Computed values

Cr1 Na1 Se2 in C2/m, No. 12, at 1 GPa | DFT-PBE (remark: not the ground state) | hole mass (harmonic mean over directions) 0.495 m_e | largest spin moment on one atom 2.793 μB; vs experiment: Cr1 Na1 Se2 (R-3m) at ambient pressure: ordered moment = 2.36 μB (for Cr, powder neutron diffraction)
ordered K0.5Li0.5HS in P-4m2, No. 115, at 16 GPa | DFT (r2SCAN) | hole mass (harmonic mean over directions) 0.888 m_e